Relaxed structures from a DFT study of these cases:
- a Si dangling bond (backed by three Si) with Sb in place of the Si near the interface of Al2O3 on Si(001)
- a Si dangling bond (backed by three Si) near the interface of Al2O3 on Si(001)

They can include metastable forms and reference structures, such as a clean host or a free molecule. Learned potentials proposed many of the starting structures, and made any amorphous part.

A periodic cell (Al54H3O93SbSi103, charge -2), relaxed in r2SCAN:
254
Lattice="10.8885 0 0 0 10.8885 0 0.0498 0.3116 31.9149" pbc="T T T"
O 1.444 4.232 0.04
O 4.033 7.081 0.112
Si 0.234 5.289 0.547
Si 6.001 10.423 0.514
Si 8.364 2.574 0.569
Si 5.104 5.911 0.555
Si 10.694 0.438 0.708
Si 2.554 3.184 0.726
Si 3.043 8.242 0.735
Si 7.73 8.756 0.666
Si 1.381 6.952 1.829
Si 6.866 1.328 1.861
Si 9.56 4.159 1.894
Si 6.797 6.965 1.866
Si 9.493 9.692 1.904
Si 1.423 1.546 1.988
Si 4.101 4.335 2.007
Si 4.31 9.669 2.02
Si 5.51 2.828 3.171
Si 8.2 5.583 3.183
Si 0.032 8.303 3.192
Si 2.841 0.148 3.252
Si 10.885 2.851 3.346
Si 2.704 5.654 3.335
Si 8.207 0.131 3.37
Si 5.537 8.26 3.398
Si 4.153 1.527 4.625
Si 6.853 4.206 4.565
Si 9.554 6.949 4.585
Si 1.417 9.665 4.57
Si 9.559 1.496 4.713
Si 1.377 4.241 4.67
Si 4.1 6.951 4.704
Si 6.88 9.635 4.731
Si 0.07 0.118 5.974
Si 5.484 0.153 6.007
Si 2.769 2.864 5.979
Si 8.187 2.883 5.998
Si 0.014 5.61 5.992
Si 5.489 5.551 5.963
Si 2.744 8.33 5.999
Si 8.247 8.271 6.028
Si 1.413 1.488 7.345
Si 4.13 4.216 7.339
Si 6.847 1.512 7.375
Si 9.554 4.237 7.36
Si 6.847 6.91 7.351
Si 1.395 6.96 7.361
Si 4.108 9.675 7.363
Si 9.609 9.658 7.353
Si 2.752 0.133 8.715
Si 8.241 0.137 8.69
Si 0.033 2.847 8.685
Si 5.472 2.871 8.705
Si 2.776 5.582 8.682
Si 8.205 5.584 8.722
Si 0.054 8.318 8.719
Si 5.483 8.29 8.687
Si 4.114 1.5 10.046
Si 1.404 4.213 10.029
Si 6.876 9.649 10.034
Si 9.572 1.496 10.095
Si 6.846 4.216 10.074
Si 4.133 6.928 10.071
Si 9.56 6.98 10.06
Si 1.394 9.668 10.104
Si 5.527 0.162 11.345
Si 2.736 2.833 11.377
Si 8.173 2.843 11.433
Si 0.042 5.597 11.351
Si 5.535 5.602 11.439
Si 2.76 8.278 11.411
Si 8.209 8.312 11.432
Si 0.031 0.137 11.477
Si 4.154 4.159 12.683
Si 9.537 4.28 12.7
Si 4.19 9.673 12.657
Si 1.405 1.516 12.819
Si 6.82 1.472 12.829
Si 1.379 6.908 12.767
Si 6.908 6.956 12.854
Si 9.515 9.673 12.852
Si 10.847 2.939 14.039
Si 2.816 5.501 13.984
Si 2.873 10.991 14.024
Si 10.869 8.24 14.13
Si 5.528 8.409 14.083
Si 5.438 2.842 14.151
Si 8.274 5.562 14.212
Si 8.135 0.144 14.264
Si 4.164 6.94 15.238
Si 1.5 9.592 15.275
Si 1.436 4.18 15.357
Si 9.446 1.705 15.48
Si 6.817 4.188 15.513
Si 4.088 1.453 15.555
Si 9.595 6.932 15.684
Si 6.761 9.668 15.71
Si 2.16 2.288 16.559
Si 5.696 5.894 16.627
Si 2.696 8.097 16.582
Si 0.526 5.805 16.742
Sb 0.319 0.385 16.753
Si 7.93 2.741 17.016
Si 7.964 8.088 17.024
Si 5.594 0.421 17.069
O 1.587 7.006 17.186
O 6.842 6.89 17.332
O 6.962 1.382 17.512
H 4.89 5.349 17.739
O 3.589 8.717 17.774
O 2.236 2.437 18.226
O 0.432 5.048 18.206
O 8.497 8.741 18.41
O 8.262 3.349 18.462
O 5.203 0.368 18.728
Al 1.624 0.853 19.22
Al 1.103 3.637 19.216
Al 7.023 0.898 19.384
Al 3.704 8.311 19.443
O 1.578 10.015 19.351
O 8.787 0.62 19.601
O 2.527 4.707 19.588
O 5.413 7.638 19.61
O 0.373 2.067 19.682
Al 1.173 6.059 19.721
O 5.459 4.699 19.832
O 7.933 5.628 19.853
Al 8.653 9.648 19.926
Al 6.271 6.184 19.995
O 2.257 7.478 20.026
Al 7.612 3.789 20.118
O 10.7 7.214 20.095
O 6.58 2.293 20.319
O 6.917 10.186 20.34
Al 4.437 0.229 20.398
Al 0.872 8.776 20.372
O 2.902 1.086 20.476
Al 9.848 1.619 20.606
Al 3.928 4.442 20.56
O 0.313 4.684 20.575
Al 9.127 6.648 20.689
O 4.281 9.425 20.707
O 10.18 9.634 20.806
Al 6.014 8.736 20.963
O 9.071 3.148 21.147
O 8.088 8.118 21.089
O 4.143 3.054 21.631
O 6.125 6.613 21.774
O 5.217 0.743 21.928
O 10.607 0.944 22.044
Al 2.824 1.908 22.039
O 3.424 5.504 22
Al 5.856 2.506 22.058
O 6.935 4.058 22.057
Al 10.44 4.45 22.123
O 1.378 9.209 22.134
O 9.092 5.706 22.226
O 1.537 3.112 22.383
Al 10.65 10.047 22.515
Al 4.67 6.474 22.739
O 6.217 9.141 22.74
O 7.372 1.673 22.908
Al 8.213 8.449 22.884
Al 6.67 10.937 22.896
Al 8.333 3.124 22.953
Al 2.185 4.65 22.96
O 0.729 5.608 23.058
Al 7.233 5.582 23.083
O 10 8.309 23.188
O 2.189 0.894 23.324
O 3.992 7.965 23.268
O 8.353 10.221 23.259
O 10.077 3.187 23.432
Al 2.434 8.764 23.418
Al 0.443 1.835 23.488
Al 10.91 6.992 23.946
O 5.302 2.738 23.975
O 5.496 5.581 23.986
O 7.661 7.154 23.957
O 10.763 10.819 24.248
O 7.962 4.354 24.303
Al 4.991 9.182 24.276
O 3.001 4.137 24.42
O 5.736 10.833 24.499
O 1.473 7.836 24.584
Al 4.759 4.215 24.703
O 3.203 9.755 24.735
Al 9.145 10.487 24.839
Al 2.14 0.452 25.081
Al 5.078 1.429 25.092
O 1.047 2.073 25.282
O 10.256 6.16 25.36
Al 8.878 5.061 25.591
Al 7.408 7.68 25.644
O 3.447 1.579 25.703
O 5.719 8.294 25.65
O 8.559 9.05 25.707
Al 2.322 3.173 25.849
O 8.56 0.614 26.187
Al 2.012 8.449 26.2
O 7.727 6.098 26.446
O 1.439 10.231 26.444
O 4.496 4.346 26.486
O 1.855 4.925 26.535
O 5.879 2.018 26.571
O 9.877 4.221 26.813
O 3.479 7.44 26.766
Al 0.29 5.747 26.914
Al 3.393 5.704 27.068
Al 7.362 1.377 27.184
O 0.809 7.526 27.183
Al 5.195 8.113 27.423
Al 8.231 9.756 27.369
O 2.735 2.902 27.743
Al 4.729 2.869 27.685
O 7.257 8.289 27.686
Al 0.418 10.859 27.764
Al 9.683 2.98 28.006
O 9.939 9.724 27.96
O 7.969 2.655 28.183
Al 7.623 6.588 28.175
O 7.058 10.892 28.221
O 10.619 1.517 28.346
O 5.661 6.544 28.27
O 4.693 9.435 28.376
O 9.447 6.884 28.528
Al 10.648 8.134 28.484
O 0.527 5.228 28.68
O 4.434 1.358 28.78
Al 1.912 4.196 28.906
O 3.322 5.282 28.851
O 1.809 10.94 28.945
Al 2.704 1.546 28.96
O 5.608 3.783 28.958
Al 5.459 10.757 29.137
O 7.968 5.226 29.298
Al 5.007 5.405 29.433
Al 7.288 3.64 29.545
Al 9.824 5.411 29.631
O 9.917 3.52 29.688
O 1.644 2.69 29.902
O 0.573 8.593 29.878
Al 10.846 2.076 30.215
Al 1.409 9.944 30.399
O 5.709 10.914 30.849
O 0.403 0.429 31.048
O 5.53 5.552 31.047
O 7.546 3.156 31.159
O 10.31 6.016 31.172
H 8.191 8.691 31.19
O 2.637 9.597 31.502
H 3.413 2.868 31.554
O 9.787 1.982 31.881

A periodic cell (Al54H3O93SbSi103, charge -1, net moment 1 μB), relaxed in r2SCAN:
254
Lattice="10.8885 0 0 0 10.8885 0 0.0498 0.3116 31.9149" pbc="T T T"
O 1.443 4.235 0.041
O 4.03 7.085 0.111
Si 0.233 5.291 0.537
Si 5.103 5.915 0.544
Si 6 10.424 0.503
Si 8.364 2.576 0.559
Si 10.693 0.437 0.692
Si 2.555 3.183 0.71
Si 3.04 8.247 0.726
Si 7.73 8.757 0.651
Si 1.379 6.955 1.819
Si 6.863 1.331 1.85
Si 9.559 4.161 1.885
Si 6.798 6.968 1.854
Si 9.49 9.692 1.892
Si 1.424 1.545 1.973
Si 4.1 4.335 1.994
Si 4.308 9.673 2.01
Si 2.838 0.149 3.245
Si 5.51 2.831 3.163
Si 8.199 5.584 3.175
Si 0.029 8.307 3.184
Si 10.887 2.851 3.336
Si 2.703 5.654 3.324
Si 8.202 0.131 3.359
Si 5.536 8.263 3.387
Si 4.152 1.53 4.613
Si 6.851 4.208 4.557
Si 9.553 6.951 4.575
Si 1.414 9.665 4.562
Si 9.559 1.495 4.698
Si 1.377 4.242 4.658
Si 4.1 6.952 4.689
Si 6.878 9.636 4.721
Si 0.068 0.117 5.97
Si 5.484 0.151 6.001
Si 2.766 2.867 5.975
Si 8.186 2.883 5.991
Si 0.015 5.607 5.985
Si 5.487 5.552 5.958
Si 2.742 8.33 5.992
Si 8.243 8.274 6.024
Si 1.409 1.488 7.34
Si 4.128 4.217 7.334
Si 6.844 6.911 7.345
Si 9.607 9.659 7.35
Si 6.845 1.512 7.367
Si 9.553 4.237 7.352
Si 1.394 6.958 7.353
Si 4.107 9.674 7.356
Si 2.749 0.131 8.713
Si 8.235 0.136 8.69
Si 0.029 2.848 8.685
Si 5.471 2.872 8.703
Si 2.773 5.582 8.682
Si 8.202 5.581 8.719
Si 0.052 8.316 8.717
Si 5.48 8.292 8.687
Si 4.113 1.498 10.04
Si 1.4 4.213 10.028
Si 6.87 9.65 10.035
Si 9.568 1.494 10.092
Si 6.844 4.215 10.073
Si 4.131 6.928 10.071
Si 9.561 6.974 10.056
Si 1.392 9.664 10.101
Si 5.522 0.162 11.349
Si 2.734 2.831 11.377
Si 8.171 2.843 11.438
Si 0.039 5.594 11.356
Si 5.531 5.598 11.44
Si 2.758 8.278 11.416
Si 8.206 8.308 11.432
Si 0.026 0.13 11.474
Si 4.151 4.157 12.685
Si 9.536 4.277 12.706
Si 4.187 9.673 12.663
Si 1.399 1.509 12.812
Si 6.817 1.469 12.831
Si 1.376 6.906 12.769
Si 6.903 6.953 12.853
Si 9.512 9.668 12.851
Si 10.844 2.929 14.049
Si 2.813 5.496 13.995
Si 2.862 10.988 14.036
Si 10.864 8.237 14.138
Si 5.525 8.407 14.091
Si 5.433 2.841 14.157
Si 8.269 5.558 14.22
Si 8.131 11.023 14.268
Si 4.159 6.938 15.244
Si 1.484 9.598 15.287
Si 1.431 4.174 15.366
Si 9.446 1.689 15.487
Si 6.809 4.185 15.521
Si 4.085 1.45 15.563
Si 9.592 6.927 15.689
Si 6.757 9.665 15.718
Si 2.165 2.289 16.587
Si 5.687 5.889 16.639
Si 2.691 8.099 16.59
Sb 0.317 0.392 16.77
Si 0.52 5.797 16.755
Si 7.925 2.734 17.026
Si 7.963 8.086 17.032
Si 5.586 0.416 17.087
O 1.58 7.003 17.174
O 6.842 6.887 17.317
O 6.956 1.377 17.513
H 4.883 5.347 17.752
O 3.59 8.714 17.776
O 2.246 2.429 18.247
O 0.433 5.041 18.213
O 8.502 8.742 18.408
O 8.262 3.35 18.464
O 5.192 0.367 18.735
Al 1.101 3.638 19.239
Al 1.627 0.854 19.254
O 1.571 10.017 19.338
Al 7.024 0.894 19.399
Al 3.717 8.301 19.446
O 8.787 0.619 19.603
O 2.527 4.707 19.593
O 5.426 7.636 19.6
O 0.368 2.066 19.682
Al 1.176 6.058 19.74
O 5.455 4.7 19.829
O 7.934 5.628 19.855
Al 8.654 9.644 19.932
Al 6.272 6.181 20.007
O 2.26 7.479 20.02
Al 7.616 3.789 20.13
O 10.703 7.213 20.097
O 6.58 2.295 20.32
O 6.915 10.178 20.332
Al 4.437 0.22 20.415
Al 0.875 8.778 20.373
O 2.902 1.077 20.497
Al 9.845 1.617 20.614
Al 3.929 4.442 20.568
O 0.312 4.684 20.583
Al 9.13 6.645 20.697
O 4.286 9.414 20.711
O 10.184 9.636 20.804
Al 6.022 8.725 20.971
O 9.072 3.146 21.15
O 8.092 8.119 21.09
O 4.146 3.052 21.632
O 6.121 6.624 21.776
O 5.224 0.74 21.933
O 10.615 0.943 22.042
O 3.425 5.506 22.003
Al 2.827 1.913 22.054
Al 5.858 2.506 22.065
O 6.936 4.062 22.055
Al 10.446 4.45 22.136
O 1.383 9.212 22.13
O 9.094 5.703 22.229
O 1.539 3.118 22.385
Al 10.652 10.047 22.516
Al 4.67 6.476 22.746
O 6.224 9.143 22.743
O 7.375 1.675 22.909
Al 8.216 8.451 22.889
Al 6.675 10.937 22.906
Al 8.336 3.125 22.959
Al 2.187 4.654 22.968
O 0.731 5.612 23.061
Al 7.235 5.583 23.09
O 10.004 8.311 23.186
O 2.19 0.896 23.331
O 3.994 7.968 23.27
O 8.36 10.224 23.257
O 10.08 3.183 23.437
Al 2.438 8.77 23.419
Al 0.442 1.826 23.498
Al 10.914 6.997 23.95
O 5.303 2.738 23.973
O 5.5 5.58 23.985
O 7.665 7.155 23.959
O 10.764 10.825 24.247
O 7.964 4.354 24.305
Al 4.993 9.184 24.28
O 3.004 4.139 24.425
O 5.744 10.834 24.505
O 1.476 7.842 24.584
Al 4.763 4.215 24.706
O 3.211 9.761 24.734
Al 9.147 10.49 24.84
Al 2.15 0.453 25.086
Al 5.084 1.43 25.093
O 1.049 2.07 25.29
O 10.259 6.164 25.361
Al 8.879 5.065 25.592
Al 7.41 7.682 25.646
O 3.454 1.582 25.704
O 5.721 8.294 25.651
O 8.562 9.052 25.705
Al 2.325 3.172 25.85
O 8.567 0.616 26.19
Al 2.013 8.449 26.202
O 7.728 6.1 26.447
O 1.443 10.231 26.441
O 4.501 4.349 26.487
O 1.857 4.923 26.544
O 5.884 2.022 26.569
O 9.879 4.225 26.813
O 3.481 7.442 26.764
Al 0.29 5.75 26.916
Al 3.397 5.707 27.065
Al 7.365 1.378 27.182
O 0.811 7.527 27.186
Al 5.196 8.114 27.421
Al 8.235 9.758 27.368
O 2.739 2.901 27.739
Al 4.732 2.87 27.681
O 7.26 8.292 27.686
Al 0.418 10.864 27.753
Al 9.683 2.983 28.001
O 9.944 9.726 27.962
O 7.971 2.655 28.181
Al 7.624 6.591 28.174
O 7.059 10.893 28.219
O 10.622 1.522 28.341
O 5.663 6.546 28.269
O 4.691 9.433 28.377
O 9.447 6.887 28.529
Al 10.65 8.136 28.486
O 0.526 5.23 28.682
O 4.436 1.359 28.777
O 3.324 5.284 28.849
Al 1.914 4.197 28.888
O 1.807 10.942 28.94
Al 2.707 1.546 28.954
O 5.608 3.782 28.958
Al 5.46 10.758 29.127
O 7.968 5.228 29.298
Al 5.008 5.405 29.425
Al 7.29 3.641 29.538
Al 9.822 5.412 29.625
O 9.915 3.519 29.688
O 1.649 2.694 29.898
O 0.572 8.587 29.887
Al 10.852 2.078 30.198
Al 1.409 9.945 30.387
O 5.707 10.916 30.844
O 0.4 0.43 31.039
O 5.53 5.554 31.042
O 7.541 3.158 31.157
O 10.301 6.018 31.171
H 8.195 8.691 31.178
H 3.418 2.869 31.543
O 2.632 9.609 31.504
O 9.786 1.984 31.884

A periodic cell (Al54H3O93SbSi103, charge +1, net moment 1 μB), relaxed in r2SCAN:
254
Lattice="10.8885 0 0 0 10.8885 0 0.0498 0.3116 31.9149" pbc="T T T"
O 1.446 4.237 0.037
O 4.025 7.086 0.107
Si 8.363 2.574 0.542
Si 0.233 5.289 0.521
Si 5.098 5.915 0.527
Si 5.999 10.422 0.485
Si 7.729 8.753 0.627
Si 10.688 0.434 0.671
Si 2.557 3.179 0.687
Si 3.035 8.25 0.709
Si 6.859 1.33 1.832
Si 1.376 6.955 1.8
Si 6.797 6.968 1.832
Si 1.424 1.542 1.949
Si 9.559 4.159 1.867
Si 9.485 9.687 1.87
Si 4.097 4.333 1.976
Si 4.308 9.672 1.994
Si 5.506 2.829 3.142
Si 2.834 0.147 3.223
Si 8.197 5.582 3.153
Si 0.024 8.305 3.163
Si 8.197 0.126 3.337
Si 10.888 2.847 3.313
Si 2.698 5.651 3.303
Si 5.535 8.26 3.366
Si 6.847 4.207 4.531
Si 1.409 9.663 4.536
Si 4.146 1.529 4.588
Si 1.373 4.238 4.633
Si 9.549 6.948 4.551
Si 9.556 1.49 4.668
Si 4.097 6.949 4.662
Si 6.873 9.633 4.697
Si 5.483 5.548 5.939
Si 0.061 0.112 5.951
Si 5.478 0.148 5.981
Si 2.761 2.865 5.959
Si 8.183 2.879 5.968
Si 0.009 5.602 5.966
Si 2.738 8.327 5.972
Si 8.237 8.272 6.007
Si 1.401 1.484 7.316
Si 6.84 1.509 7.34
Si 4.124 4.216 7.313
Si 9.547 4.232 7.328
Si 6.836 6.909 7.322
Si 1.388 6.955 7.327
Si 4.102 9.672 7.332
Si 9.601 9.656 7.329
Si 2.74 0.127 8.703
Si 8.226 0.133 8.68
Si 0.02 2.844 8.676
Si 5.468 2.869 8.692
Si 2.767 5.579 8.674
Si 8.194 5.575 8.709
Si 0.046 8.31 8.707
Si 5.473 8.29 8.679
Si 4.108 1.495 10.022
Si 1.391 4.212 10.011
Si 9.555 6.965 10.039
Si 6.859 9.652 10.021
Si 9.557 1.491 10.077
Si 6.837 4.211 10.062
Si 4.124 6.925 10.058
Si 1.385 9.658 10.086
Si 5.51 0.158 11.352
Si 2.727 2.83 11.38
Si 8.165 2.84 11.446
Si 0.029 5.586 11.358
Si 5.518 5.59 11.446
Si 2.753 8.276 11.426
Si 8.2 8.305 11.433
Si 10.901 0.119 11.472
Si 4.142 4.15 12.69
Si 9.531 4.271 12.709
Si 4.178 9.674 12.666
Si 1.385 1.5 12.798
Si 6.804 1.465 12.827
Si 1.366 6.899 12.765
Si 6.893 6.947 12.843
Si 9.503 9.667 12.847
Si 2.796 5.486 14.023
Si 10.832 2.913 14.069
Si 5.52 8.407 14.108
Si 2.848 10.986 14.055
Si 5.418 2.836 14.182
Si 8.259 5.553 14.234
Si 10.856 8.231 14.154
Si 8.117 11.013 14.278
Si 4.156 6.931 15.242
Si 1.456 9.612 15.296
Si 1.421 4.15 15.384
Si 9.434 1.668 15.491
Si 6.8 4.182 15.528
Si 4.069 1.443 15.581
Si 9.583 6.92 15.69
Si 6.747 9.667 15.73
Si 2.146 2.265 16.634
Si 2.683 8.104 16.604
Si 5.672 5.885 16.663
Sb 0.273 0.365 16.818
Si 0.51 5.785 16.776
Si 7.963 8.085 17.048
Si 5.57 0.416 17.128
Si 7.914 2.726 17.054
O 1.57 7.001 17.133
O 6.841 6.886 17.287
O 6.941 1.375 17.519
H 4.875 5.341 17.777
O 3.595 8.707 17.775
O 0.435 5.034 18.219
O 2.254 2.409 18.278
O 8.514 8.745 18.404
O 8.266 3.36 18.468
O 5.169 0.366 18.753
Al 1.634 0.858 19.322
Al 1.085 3.641 19.28
O 1.566 10.025 19.309
Al 7.022 0.885 19.44
Al 3.743 8.284 19.453
O 8.784 0.617 19.608
O 2.515 4.702 19.61
O 5.45 7.635 19.577
O 0.354 2.061 19.678
O 5.435 4.712 19.824
Al 1.179 6.059 19.784
O 7.934 5.63 19.863
Al 8.655 9.636 19.948
Al 6.27 6.176 20.033
O 2.265 7.483 20
O 10.708 7.216 20.105
Al 7.627 3.791 20.161
O 6.579 2.304 20.322
O 6.911 10.16 20.317
Al 0.881 8.787 20.375
Al 4.434 0.204 20.456
O 2.902 1.064 20.544
Al 9.84 1.61 20.633
Al 3.924 4.446 20.588
O 0.288 4.689 20.589
Al 9.139 6.636 20.718
O 4.293 9.393 20.721
O 10.195 9.645 20.797
Al 6.035 8.702 20.991
O 8.104 8.119 21.096
O 9.075 3.139 21.159
O 4.15 3.052 21.639
O 6.11 6.657 21.776
O 5.244 0.736 21.942
O 10.636 0.942 22.041
O 3.424 5.517 22.01
Al 2.823 1.937 22.085
Al 5.861 2.51 22.082
O 6.939 4.073 22.054
O 1.395 9.222 22.124
Al 10.464 4.445 22.167
O 9.099 5.693 22.242
O 1.535 3.146 22.377
Al 10.654 10.047 22.522
Al 4.668 6.485 22.762
O 6.241 9.149 22.753
O 7.383 1.681 22.91
Al 8.222 8.458 22.903
Al 6.689 10.942 22.927
Al 8.342 3.129 22.975
Al 2.193 4.667 22.988
O 0.738 5.626 23.065
Al 7.242 5.584 23.11
O 10.013 8.316 23.182
O 2.186 0.916 23.349
O 3.999 7.979 23.276
O 8.377 10.233 23.252
Al 2.446 8.787 23.425
Al 0.434 1.805 23.53
O 10.084 3.174 23.451
O 5.309 2.739 23.973
O 5.508 5.576 23.982
Al 10.92 7.009 23.963
O 7.671 7.156 23.964
O 10.763 10.839 24.247
O 7.967 4.354 24.313
Al 4.999 9.193 24.291
O 3.012 4.136 24.431
O 5.764 10.839 24.519
O 1.481 7.86 24.588
Al 4.772 4.215 24.716
O 3.23 9.787 24.721
Al 9.15 10.499 24.846
Al 2.173 0.459 25.102
Al 5.096 1.434 25.101
O 1.054 2.067 25.311
O 10.262 6.17 25.365
Al 8.882 5.07 25.6
O 3.468 1.592 25.713
Al 7.413 7.686 25.657
O 5.723 8.294 25.652
O 8.565 9.059 25.701
Al 2.328 3.177 25.862
O 8.579 0.624 26.194
Al 2.011 8.445 26.217
O 7.728 6.101 26.449
O 1.453 10.229 26.438
O 4.504 4.355 26.491
O 1.858 4.926 26.548
O 5.895 2.033 26.57
O 9.884 4.232 26.817
O 3.482 7.445 26.764
Al 0.291 5.752 26.922
Al 3.398 5.712 27.068
Al 7.371 1.381 27.183
O 0.812 7.527 27.195
Al 5.196 8.116 27.421
Al 8.241 9.76 27.369
O 2.741 2.904 27.742
Al 4.736 2.871 27.68
O 7.266 8.294 27.682
Al 0.419 10.869 27.739
Al 9.685 2.986 27.997
O 9.951 9.729 27.965
O 7.975 2.656 28.183
Al 7.624 6.593 28.176
O 7.062 10.894 28.217
O 10.629 1.527 28.336
O 5.667 6.551 28.271
O 4.687 9.432 28.378
O 9.448 6.888 28.531
Al 10.651 8.136 28.494
O 0.526 5.229 28.689
O 4.439 1.359 28.772
Al 2.71 1.545 28.948
Al 1.918 4.199 28.884
O 3.325 5.288 28.851
O 1.806 10.942 28.933
O 5.608 3.781 28.958
Al 5.461 10.76 29.113
O 7.967 5.229 29.302
Al 5.011 5.404 29.416
Al 7.29 3.642 29.531
Al 9.819 5.411 29.619
O 9.914 3.517 29.691
O 1.656 2.693 29.902
O 0.569 8.576 29.904
Al 10.86 2.075 30.174
Al 1.408 9.942 30.373
O 5.702 10.917 30.836
O 0.394 0.428 31.028
O 5.53 5.55 31.037
O 7.529 3.158 31.155
O 10.288 6.018 31.172
H 8.198 8.683 31.16
H 3.432 2.865 31.532
O 2.624 9.625 31.508
O 9.78 1.98 31.886
